DFT results

Calculations on anatase TiO2 with 1 Ga for Ti and 1 Sb for Ti in 8 formula units (lowest arrangement found, stress-free, space group P-42m, the ideal anatase cell's axes a ≤ b) with PBEsol on r2SCAN+rVV10 geometries (remark: not checked against measurements) yield a mean Born effective charge of Sb along a of 4.54 e, a mean Born effective charge of Sb along b of 4.54 e, a mean Born effective charge of Sb along c of 5.76 e, a mean Born effective charge of O along a of -2.91 e, a mean Born effective charge of O along b of -2.91 e and a mean Born effective charge of O along c of -2.59 e.

With PBEsol on r2SCAN+rVV10 geometries, we obtain for anatase TiO2 co-doped with 2 Al and 2 Sb on Ti sites per 8 formula units (lowest arrangement found, stress-free, space group C2/m, the ideal anatase cell's axes a ≤ b) (remark: not checked against measurements) a mean Born effective charge of Sb along a of 4.36 e, a mean Born effective charge of Sb along b of 4.29 e, a mean Born effective charge of Sb along c of 5.64 e, a mean Born effective charge of O along a of -2.52 e, a mean Born effective charge of O along b of -2.54 e and a mean Born effective charge of O along c of -2.30 e.